First-principles data

a shorted MIM capacitor with a wurtzite Al0.67Sc0.33N(0001) dielectric and Pt(111) electrodes (8 cation planes thick, ordered alloy with zigzag chains of the rarer cation, fcc Pt strained to fit the film, abrupt single-domain model, with Hf in place of all the outermost cations at its top interface, polarized away from the top interface) was studied in PBEsol with a finer k-mesh on r2SCAN+rVV10 geometries (remark: the same calculation in HSE06 missed its lab check), where its n-type Schottky barrier with polarisation pointing away from the interface equals 2.11 eV, its electron barrier height for polarization directed toward the interface equals 1.58 eV, its hole barrier height for polarization directed away from the interface equals 0.40 eV and its Schottky barrier for holes ΦBp (P toward the contact) equals 0.93 eV. Within PBEsol with a finer k-mesh on r2SCAN+rVV10 geometries, a shorted MIM capacitor with a wurtzite Al0.67Sc0.33N(0001) dielectric and Mo(110) electrodes (8 cation planes thick, ordered alloy with zigzag chains of the rarer cation, bcc Mo strained to fit the film, abrupt single-domain model, with Sc in place of all the outermost cations at its top interface, polarized away from the top interface) (remark: the same calculation in HSE06 missed its lab check; carriers spilled into the film in r2SCAN+rVV10, so barriers and fields reflect a pinned band edge, not the interface) is found to have an n-type Schottky barrier with polarisation pointing away from the interface of -0.44 eV, an electron barrier height for polarization directed toward the interface of 1.34 eV, a hole barrier height for polarization directed away from the interface of 3.43 eV and a Schottky barrier for holes ΦBp (P toward the contact) of 1.65 eV. Within LDA on r2SCAN+rVV10 geometries, an MFM capacitor at V = 0 (film: Pca21 Hf0.5Zr0.5O2 (001), both electrodes: TaN (111) with Ta termination) (8 cation planes thick, ordered alloy, rock-salt TaN strained to fit the film, abrupt single-domain model, polarization counted from cubic fluorite, with 1/2 F added for each outermost cation at its top interface, polarized toward the top interface) (remark: the same calculation in HSE06 missed its lab check; an electrode reconstructed) is found to have an n-type Schottky barrier with polarisation pointing away from the interface of 0.78 eV, an electron barrier height for polarization directed toward the interface of 0.69 eV, a hole barrier height for polarization directed away from the interface of 3.22 eV and a Schottky barrier for holes ΦBp (P toward the contact) of 3.31 eV. Within RPBE on r2SCAN+rVV10 geometries, a shorted capacitor of monoclinic (P21/c) ZrO2 (001) between Ni(001) electrodes (8 cation planes thick, clamped to the polar phase's lattice, twofold axis a along the polar phase's long axis, fcc Ni strained to fit the film, abrupt single-domain model) (remark: the same calculation in HSE06 missed its lab check) is found to have an electron barrier height averaged over both interfaces of 1.00 eV and an average p-type Schottky barrier height of the two interfaces of 2.77 eV. Within LDA on r2SCAN+rVV10 geometries, (001)-oriented tetragonal P4mm BaTiO3 sandwiched between SrO-terminated SrRuO3(001) (bottom) and Au(001) (top), with the electrodes shorted (17 cation planes thick, ending in TiO2, cubic perovskite SrRuO3 and fcc Au strained to fit the film, abrupt single-domain model, polarized away from the top interface, reached by spontaneous reversal from the opposite polarity) (remark: the same calculation in HSE06 missed its lab check; sensitive to the k-mesh; a band edge is near the Fermi level in r2SCAN+rVV10, so carriers may spill into the film) is found to have an n-type Schottky barrier with polarisation pointing away from the interface of 0.04 eV, an electron barrier height for polarization directed toward the interface of -0.02 eV, a hole barrier height for polarization directed away from the interface of 1.73 eV and a Schottky barrier for holes ΦBp (P toward the contact) of 1.80 eV. an MFM capacitor at 0 V (ferroelectric: Pca21 Hf0.5Zr0.5O2 (111), both electrodes: Rh (111)) (6 cation planes thick, ordered alloy, fcc Rh strained to fit the film, abrupt single-domain model, polarization counted from cubic fluorite, with 1/2 O removed for each outermost cation at its top interface, polarized away from the top interface) was studied in RPBE on r2SCAN+rVV10 geometries (remark: the same calculation in HSE06 missed its lab check), where its n-type Schottky barrier with polarisation pointing away from the interface equals 1.60 eV, its electron barrier height for polarization directed toward the interface equals 1.92 eV, its hole barrier height for polarization directed away from the interface equals 2.52 eV and its Schottky barrier for holes ΦBp (P toward the contact) equals 2.20 eV. Within RPBE on r2SCAN+rVV10 geometries, an orthorhombic (Pca2_1) HfO2(111) ferroelectric capacitor with Ru(0001) electrodes at zero bias (6 cation planes thick, hcp Ru strained to fit the film, abrupt single-domain model, polarization counted from cubic fluorite, with 1/2 O added and 1/2 H added for each outermost cation at its top interface, polarized toward the top interface) (remark: the same calculation in HSE06 missed its lab check) is found to have an n-type Schottky barrier with polarisation pointing away from the interface of 2.00 eV, an electron barrier height for polarization directed toward the interface of 2.20 eV, a hole barrier height for polarization directed away from the interface of 2.57 eV and a Schottky barrier for holes ΦBp (P toward the contact) of 2.37 eV. a short-circuited Ir(001)/PbZr0.5Ti0.5O3(001)/Ir(001) capacitor with a tetragonal P4mm film (17 cation planes thick, ending in PbO, ordered alloy, fcc Ir strained to fit the film, abrupt single-domain model) was studied in r2SCAN+rVV10 (remark: the same calculation in HSE06 missed its lab check), where its n-type Schottky barrier with polarisation pointing away from the interface equals 1.40 eV, its electron barrier height for polarization directed toward the interface equals 1.51 eV, its hole barrier height for polarization directed away from the interface equals 1.40 eV and its Schottky barrier for holes ΦBp (P toward the contact) equals 1.29 eV. a shorted capacitor of tetragonal (P4mm) PbZr0.5Ti0.5O3 (001) between TiN(001) electrodes (16 cation planes thick, ending in (Zr,Ti)O2 below and PbO above, ordered alloy, rock-salt TiN strained to fit the film, abrupt single-domain model, polarized away from the top interface) was studied in spin-polarized r2SCAN+rVV10 on geometries relaxed without spin (remark: the same calculation in HSE06 missed its lab check; the electrode is strained by up to 5.5%; sensitive to spin; carriers spilled into the film in r2SCAN+rVV10, so barriers and fields reflect a pinned band edge, not the interface; electrons in the film probably pin an interface's barrier), where its n-type Schottky barrier with polarisation pointing away from the interface equals 0.02 eV, its electron barrier height for polarization directed toward the interface equals -0.19 eV, its hole barrier height for polarization directed away from the interface equals 2.79 eV and its Schottky barrier for holes ΦBp (P toward the contact) equals 3.00 eV. Within RPBE on r2SCAN+rVV10 geometries, an orthorhombic (Pca2_1) Hf0.5Zr0.5O2(001) ferroelectric capacitor with Mo(110) electrodes at zero bias (8 cation planes thick, ordered alloy, bcc Mo strained to fit the film, abrupt single-domain model, polarization counted from cubic fluorite, with Sr in place of all the outermost cations and 1 O removed for each outermost cation at its top interface, polarized away from the top interface) (remark: the same calculation in HSE06 missed its lab check) is found to have an n-type Schottky barrier with polarisation pointing away from the interface of 2.05 eV, an electron barrier height for polarization directed toward the interface of 1.33 eV, a hole barrier height for polarization directed away from the interface of 2.10 eV and a Schottky barrier for holes ΦBp (P toward the contact) of 2.82 eV. a shorted capacitor of polar (Pca21) Hf0.5Zr0.5O2 (001) between Ti-ended TiN(111) electrodes (8 cation planes thick, ordered alloy, rock-salt TiN strained to fit the film, abrupt single-domain model, polarization counted from cubic fluorite, with Mo in place of the metal of the electrode's first plane at its top interface, polarized toward the top interface) was studied in HSE06 band edges on the r2SCAN+rVV10 line-up (remark: this method missed its lab check), where its n-type Schottky barrier with polarisation pointing away from the interface equals 1.41 eV, its electron barrier height for polarization directed toward the interface equals 2.37 eV, its hole barrier height for polarization directed away from the interface equals 4.38 eV and its Schottky barrier for holes ΦBp (P toward the contact) equals 3.42 eV. an MFM capacitor at V = 0 (film: Pca21 ZrO2 (001), both electrodes: MoN (0001) with Mo termination) (8 cation planes thick, NiAs-type MoN strained to fit the film, abrupt single-domain model, polarization counted from cubic fluorite) was studied in LDA on r2SCAN+rVV10 geometries (remark: the same calculation in HSE06 missed its lab check; the electrode is strained by up to 7.6%), where its n-type Schottky barrier with polarisation pointing away from the interface equals 0.84 eV, its electron barrier height for polarization directed toward the interface equals 1.72 eV, its hole barrier height for polarization directed away from the interface equals 2.97 eV and its Schottky barrier for holes ΦBp (P toward the contact) equals 2.09 eV. a short-circuited MoN(0001)/Zn0.67Mg0.33O(0001)/MoN(0001) capacitor with a wurtzite film and Mo-terminated electrodes (8 cation planes thick, ordered alloy with zigzag chains of the rarer cation, NiAs-type MoN strained to fit the film, single domain) was studied in LDA on r2SCAN+rVV10 geometries (remark: the same calculation in HSE06 missed its lab check; an interface reacted; carriers spilled into the film in r2SCAN+rVV10, so barriers and fields reflect a pinned band edge, not the interface), where its n-type Schottky barrier with polarisation pointing away from the interface equals -0.53 eV, its electron barrier height for polarization directed toward the interface equals -0.90 eV, its hole barrier height for polarization directed away from the interface equals 2.20 eV and its Schottky barrier for holes ΦBp (P toward the contact) equals 2.58 eV. a short-circuited Ir(001)/PbTiO3(001)/Ir(001) capacitor with a tetragonal P4mm film (16 cation planes thick, ending in TiO2 below and PbO above, fcc Ir strained to fit the film, abrupt single-domain model, polarized away from the top interface) was studied in TASK on r2SCAN+rVV10 geometries (remark: the same calculation in HSE06 missed its lab check; carriers spilled into the film in r2SCAN+rVV10, so barriers and fields reflect a pinned band edge, not the interface), where its n-type Schottky barrier with polarisation pointing away from the interface equals 0.90 eV, its electron barrier height for polarization directed toward the interface equals -0.52 eV, its hole barrier height for polarization directed away from the interface equals 1.59 eV and its Schottky barrier for holes ΦBp (P toward the contact) equals 3.01 eV. Within TASK on r2SCAN+rVV10 geometries, an MFM capacitor at V = 0 (film: Pca21 ZrO2 (001), both electrodes: TiN (111) with Ti termination) (8 cation planes thick, rock-salt TiN strained to fit the film, abrupt single-domain model, polarization counted from cubic fluorite, with 1/2 O added for each outermost cation at its top interface, polarized toward the top interface) (remark: the same calculation in HSE06 missed its lab check) is found to have an n-type Schottky barrier with polarisation pointing away from the interface of 1.06 eV, an electron barrier height for polarization directed toward the interface of 0.42 eV, a hole barrier height for polarization directed away from the interface of 4.06 eV and a Schottky barrier for holes ΦBp (P toward the contact) of 4.71 eV. a shorted capacitor of wurtzite Zn0.67Mg0.33O (0001) between Ta(110) electrodes (8 cation planes thick, ordered alloy with zigzag chains of the rarer cation, bcc Ta strained to fit the film, single domain) was studied in r2SCAN+rVV10 (remark: the same calculation in HSE06 missed its lab check; an interface reacted; carriers spilled into the film in r2SCAN+rVV10, so barriers and fields reflect a pinned band edge, not the interface), where its n-type Schottky barrier with polarisation pointing away from the interface equals -0.41 eV, its electron barrier height for polarization directed toward the interface equals -0.30 eV, its hole barrier height for polarization directed away from the interface equals 2.56 eV and its Schottky barrier for holes ΦBp (P toward the contact) equals 2.45 eV.